transition-state theory with Eckart tunneling on ωB97M-V//ωB97X-D3(BJ) predicts that the gas-phase abstraction Rh(C2H4)2(acac) + Br → Rh(CH3C(O)CHC(CH2)O)(C2H4)2 + HBr (acac: acetylacetonate) (remark: not checked against measurements; the pair may be trapped as a complex) has a log10 k at 100 °C (high-pressure limit, k in cm³ molecule⁻¹ s⁻¹) of -17.7, a log10 k at 200 °C (high-pressure limit, k in cm³ molecule⁻¹ s⁻¹) of -16.4, a log10 k at 300 °C (high-pressure limit, k in cm³ molecule⁻¹ s⁻¹) of -15.6 and a log10 k at 400 °C (high-pressure limit, k in cm³ molecule⁻¹ s⁻¹) of -14.9. harmonic transition-state theory on RPBE//rev-vdW-DF2 gives decomposition of SiH₂Cl₂* to SiH₂Cl* + Cl* on Ni/Si-terminated NiSi(111) preloaded with 1.9 (Cp)/nm² (lateral cell area: 1.54 nm²) (remark: an adsorbed state may be short-lived; getting through the layer probably has a higher barrier; only an estimate, as no saddle converged; the reactant is unbound in this method, so this means little) a log10 of the rate constant of the forward reaction in s⁻¹ at 200 °C of 9.4, a log10 of the rate constant of the forward reaction in s⁻¹ at 300 °C of 9.7 and a log10 of the rate constant of the forward reaction in s⁻¹ at 400 °C of 9.9. r2SCAN predicts that an O atom (bonded to 1 In and 2 Ga; 3.81 Å from the defect) at interstitial H (charge -1; as a hydroxyl; nearest metals In at 2.7 Å, In at 2.9 Å, Ga at 3.1 Å, Ga at 3.2 Å and In at 3.2 Å) in amorphous In-Ga-Zn-O (In:Ga:Zn = 1:2:1) (remark: not checked against measurements; a learned potential made the glass; metals trap two of the electrons, and in HSE06 such forms are almost never as stable as charge +1; includes a lasting rearrangement of the glass; without the cell's charged background, about 0.2 eV higher per unit of positive charge; with the core hole its sign may differ) has an initial-state O 1s core-level shift (CLS) from the mean O binding energy in the defect-free film of 0.19 eV and an initial-state O 1s core-level shift (CLS) from the same atom's binding energy in the pristine structure of -0.09 eV. LAK on r2SCAN geometries gives an O atom (bonded to 1 In and 2 Zn; 2.73 Å from the defect) at interstitial H (charge -1; as a hydroxyl; nearest metals Zn at 2.5 Å, Zn at 2.6 Å, Ga at 2.7 Å, In at 2.7 Å and In at 2.8 Å) in amorphous In-Ga-Zn-O (In:Ga:Zn = 5:1:6) (remark: such values missed their lab check; a learned potential made the glass; it may ionize in a larger cell; metals trap two of the electrons, and in HSE06 such forms are almost never as stable as charge +1; includes a lasting rearrangement of the glass) a ¹⁷O NMR quadrupolar coupling parameter C_Q of 4.05 MHz. HSE06 ΔSCF on r2SCAN+rVV10 geometries gives an Al atom (in C4H10AlO; bonded to O and C, and to 2 O of the surface) of the adsorbed product of the step O-AlEt2* + H2O2 → O-AlEt(OEt)* + H2O (earlier: AlEt3 monomer binds at O-H and loses Et as C2H6) on hydroxylated α-Al2O3(0001), with 15.3 bridging OH per nm² (coverage 0.73 per nm²) (remark: not checked against measurements; the product may have lower forms) an Al 2p3/2 BE shift vs. Al bonded to 3 C in AlEt3(g) of -1.54 eV. r2SCAN on HSE06 geometries gives Al on Ga's site next to Zn on Ga's site in wurtzite GaN in P63mc (charge 0, spin 1/2, about C1 symmetry, nucleus: Ga with 4 N at 1.95 Å, 5.04 Å from the atom with the most spin) (remark: the sign means little, as η is near 1) a ⁶⁹Ga quadrupole coupling constant of 1.53 MHz. r2SCAN+rVV10 gives AlN:Sr,Sn (12.5 and 12.5 cat%, respectively), layered hexagonal structure with the layers fixed flat (fully relaxed Al₃₆Sr₆Sn₆N₄₈ supercell, one special quasi-random structure) a unit-cell volume per cation site of 22.92 Å3 and a c/a axial ratio of 1.232. ωB97M-V/SMD//B3LYP-D4 with 12 explicit outer waters and a learned potential's vibrations predicts that the aqueous conversion of [Sn(C10H12N2O8)(H2O)2] (square antiprismatic, singlet, ligand bound by 2 amine N and 4 carboxyl O) to [Sn(C10H12N2O8)(H2O)] (pentagonal bipyramidal, singlet, ligand bound by 2 amine N and 4 carboxyl O) (balanced by liquid water; ligand, in any protonation state: ethylenediaminetetraacetate) (remark: not checked against measurements; unsure by about 10 kJ/mol) has a standard ΔG at 25 °C of 6.0 kJ mol⁻¹. HSE06 predicts that C_{S} in rhombohedral MoS₂ (3a site, CN = 3 (Mo), d_avg = 2.40 Å) has a classical nonradiative multiphonon (NMP) barrier for electron capture in charge state 0 of 0.31 eV. HSE06 predicts that interstitial oxygen near the interface between HfSiO₄ and Si(001) (0.8 Å into the Si from interface 2, the lower (001) face of Si against HfSiO4, bonded to 2 Si at charge 0, bonded to 1 Hf + 1 Si at charge -2, Fermi level at the VBM of Si, against O2 molecules) (remark: one site in one model; its depth differs with its charge; not checked against measurements) has a formation energy (q = -1) of -0.96 eV. RPBE on r2SCAN+rVV10 geometries gives a shorted capacitor of wurtzite AlN (0001) between Pt(111) electrodes (8 cation planes thick, fcc Pt strained to fit the film, abrupt single-domain model, with 1/3 N added for each outermost cation at its top interface, polarized toward the top interface) (remark: not checked against measurements; an electrode reconstructed) an E⊥ in the film (normal to the film plane, negative if opposing P) of -2.5 MV/cm. r2SCAN gives C on N's site with added H near the interface of Si3N4 on the polar faces of GaN (distance from interface 2 6.0 Å, within GaN, (0001̄) N-face in contact with Si₃N₄) (remark: one site in one model; not checked against measurements) a binding energy of H relative to an interstitial H 4.9 Å into the GaN, EF at the VBM of GaN (positive = bound) of 0.45 eV, a binding energy (positive if bound) relative to interstitial H 4.9 Å into the GaN, Fermi level at mid-gap of GaN of 0.45 eV and a hydrogen binding energy (> 0 if bound) relative to the interstitial 4.9 Å within GaN, EF at the CBM of GaN of 0.45 eV.